Simulation summary

## EuSnN2 in P3m1
GGA-PBEsol results
energy of formation: -0.47 eV/atom

## Cd2TiSnO6 in R3, +0.8% biaxial strain in the (0001) plane
r²SCAN results
volume: 12.6 Å³/atom

## TaW3Si8 (tantalum tungsten silicide) in Immm, #71
PW91 results
remark: doubtful: the average over energy may be far from the value at the Fermi level itself, and can even change the other way
density of states within about 0.4 eV of the Fermi level: 0.234 states/eV per atom

## Hf2NbN3 (hafnium niobium nitride) in P-3m1, #164, +1.5% strain applied along the [0001] axis
GGA-PBE results
volume: 11.4 Å³/atom

## GeSc3SbS7 in P3m1
HSE results
computed smallest direct gap: 1.802 eV

## PdNi7Si8 in Pm, +1% biaxial strain in the (010) plane
GFN1-xTB (tight binding) results
remark: doubtful: it relaxed to a cell whose proportions differ from the given one's by over 8%
energy relative to the unstrained cell: 1.220 meV/atom
mean in-plane stress, positive in tension: 0.910 GPa

## SnGe3Se3Te in Pm, +3.6% shear strain between [100] and [010]
rev-vdW-DF2 results
remark: doubtful: the gap is so narrow that the bands may be inverted
mean electron mass: 0.27 m_e

## Ge3Br2I4 in P-3m1, #164, under biaxial strain of -2% in the (0001) plane
LDA+SOC results
computed band gap: 0.97 eV

## rock salt CsCl
PBE+D3 results
computed smallest direct gap: 4.825 eV
experimental value: CsCl (Pm-3m): band gap = 8.3 eV

## ordered In0.75Ga0.25N in P3m1, #156, under biaxial strain of -1% in the (0001) plane
GFN1-xTB (tight binding) results
volume: 15.9 Å³/atom

## ordered AlP0.25Sb0.75 in P-4m2, #115
GGA-PBEsol results
remark: without LO-TO splitting
top optical phonon: 376 cm-1

## ZrTiO4 in I-4m2, +4.5% biaxial strain in the (001) plane
PET-OMat-S (machine-learned potential) results
volume: 13.7 Å³/atom

## GeSi3O8 in C2/m, +1% uniaxial strain along [001]
r²SCAN results
mean electron mass: 0.48 m_e

## La2NiVO6 (lanthanum nickel vanadium oxide) in P4/mmm, #123
WC results
density of states within about 0.2 eV of the Fermi level: 0.374 states/eV per atom
spin polarisation near the Fermi level: 51.53 %
largest spin moment on one atom: 0.883 μB

## VTaC2 (vanadium tantalum carbide) in R-3m, #166, +1.5% strain applied along the [0001] axis
GGA-PBE results
density of states within about 0.2 eV of the Fermi level: 0.416 states/eV per atom
mean Fermi velocity: 4.793 10⁵ m/s
energy relative to the unstrained cell: 3.358 meV/atom
uniaxial stress, positive in tension: 7.106 GPa

## intermetallic SrAg2ZrSn2 in R3m, #160, under biaxial strain of -0.8% in the (0001) plane
AM05 results
volume: 25.1 Å³/atom